Calculated properties

Task: estimate the DFT (PBEsol) result for the (100) surface of Li3Cl2I (I4/mmm) (9.7 Å film) (remark: doubtful: the cell's symmetry or starting geometry may have kept it from a lower structure).
Answer: IP 4.96 eV

Task: estimate the PET-OMAD-S (machine-learned potential) result for a (111)-oriented CaF2-type PtAl2 surface (10.2 Å thin film).
Answer: E_surf 1.20 J m-2

Task: estimate the r2SCAN meta-GGA result for substitutional arsenic on the selenium site in CuRh2Se4 (Fd-3m) (12.5% As-doped).
Answer: DOS within ~0.4 eV of E_F 0.337 states/eV per atom

Q: What does DFT (PBEsol) give for OsRuB4 (Pmm2)?
A: The B_0 is 317 GPa.

Task: estimate the r2SCAN meta-GGA result for a (110)-oriented slab of InSb (~9 Å thick, outermost Sb replaced by As).
Answer: electron affinity 4.18 eV

Task: estimate the DFT (PBE) result for δ-HfN.
Answer: DOS within ~0.2 eV of E_F 0.310 states/eV per atom and ⟨v_F⟩ 10.70 10⁵ m/s

Task: estimate the revPBE result for N substituting for O (next to 1 Ta and 2 W) in TaWO4 (Cmmm) (25% N) (remark: doubtful: the cell's symmetry or starting geometry may have kept it from a lower structure).
Answer: DOS within ~0.4 eV of E_F 0.540 states/eV per atom

Q: What does HSE06@PBE give for the (11-20) surface of MgCdSe2 (R-3m) (7.9 Å film)?
A: The computed minimum direct band gap is 1.391 eV.

Q: What does DFT (PBEsol) give for a (11-20)-oriented CoPdNi surface (P3m1) (3.9 Å thin film)?
A: The DOS within ~0.2 eV of E_F is 1.426 states/eV per atom, the spin polarisation near the Fermi level is -74.28 % and the maximum local spin moment is 2.014 Bohr magnetons.

Task: estimate the r2SCAN meta-GGA result for a (10-10)-oriented Mg4PBr5 surface (P-62m) (20.4 Å thin film).
Answer: electron affinity 2.94 eV

Q: What does DFT (PBE) give for the (11-20) surface of Rb2LiFeF6 (P-3m1) (12.1 Å film)?
A: The E_surf is 0.22 J m-2.

Task: estimate the PET-MAD-S 1.6 (machine-learned potential) result for a (11-20)-oriented hcp Rh surface (P63/mmc) (6.8 Å thin film).
Answer: E_surf 2.55 J m-2

Task: estimate the DFT (PBEsol) result for a sheet of TaNbSn4Se12.
Answer: mean nearest-neighbor separation 2.625 Å, vertical height h between the lowest and highest atoms 3.258 Å, cell parameter a 7.330 Å, lattice parameter b 10.24 Å, average distance between Nb and its 6 nearest neighbours 2.602 Å and average distance between Ta and its 6 nearest neighbours 2.590 Å

Q: What does DFT-LDA give for LiGeSiN3 (Cm)?
A: The harmonic average of the effective mass of holes over crystal directions is 1.915 m_e.

Task: estimate the DFT (PBE) result for Na3W5 (R32).
Answer: E_f 1.40 eV atom⁻¹

Task: estimate the PBE+D3 result for a (100)-oriented ordered Cs0.5Li0.5Br surface (P4/nmm) (7.8 Å thin film) (remark: doubtful: it includes the strain energy of another functional's geometry).
Answer: E_surf 0.29 J m-2

Q: What does WC give for a (010)-oriented slab of ZrSi (~8 Å thick, outermost Si replaced by C)?
A: The E_vac − E_F is 2.96 eV.

Q: What does PBE+D3(BJ) give for a neutral nitrogen vacancy (site 2 of 4) in GeSi2N4 (Cc) (28-site supercell)?
A: The net spin magnetisation per cell is 1 Bohr magnetons and the maximum local spin moment is 0.252 Bohr magnetons.

Q: What does DFT-LDA give for Zr4Co4Bi3Sb (P-43m)?
A: The computed E_g is 1.00 eV.

Q: What does DFT-LDA give for a (11-20)-oriented IrAl3 surface (R-3m) (8.6 Å thin film)?
A: The DOS within ~0.2 eV of E_F is 0.470 states/eV per atom.

Q: What does DFT (PBEsol) give for ordered AlAs0.75P0.25 (P-43m)?
A: The V/N is 22.3 Å³ per atom.

Task: estimate the DFT (PBEsol) result for a (11-20)-oriented WSiC2 surface (R3m) (7.7 Å thin film).
Answer: mean nearest-neighbor separation 1.890 Å, height difference between the highest and lowest nuclei in the film 6.504 Å and minimum atomic pair distance r_min 1.805 Å

Q: What does r2SCAN meta-GGA give for YSc2In2N5 (C2/m)?
A: The V/N is 12.5 Å³ per atom.

Task: estimate the DFT (PBEsol) result for substitutional gallium on the tin site in zinc-blende Sn0.5Ge0.5 (1 in every 16 substituted).
Answer: cell parameter a 6.082 Å, average distance from the impurity site to the 4 nearest atoms 2.485 Å and per-atom volume change ΔV/V_0 -1.375 %